Simulation summary

According to ωB97X-D3(BJ), the transition state of the gas-phase protolysis Pt(CH3)2(cod) + PH3 → Pt(CH3)(PH2)(cod) + CH4 (singlet path, step 2 of 2; cod: 1,5-cyclooctadiene) has a Pt–C distance (bond broken in the reaction) of 2.25 Å, a Pt-C MBO (bond broken on reaction) of 0.54, a H–P distance (bond broken in the reaction) of 2.89 Å, a H-P MBO (bond broken on reaction) of 0.00, a platinum–phosphorus distance for the bond that the reaction forms of 2.43 Å and a bond order (Mayer) of the Pt–P bond formed on going from reactants to products of 0.81.